Simulation summary

HSE03 run on SrYAgSSe2 (Cmcm), (110) facet, 11.8-Å-thick slab finished: electron affinity (EA) = 3.0 eV
r²SCAN-L run on Ga2Al3P5 (R3m), (11-20) surface, 7.7 Å film finished: electron affinity (EA) = 4.2 eV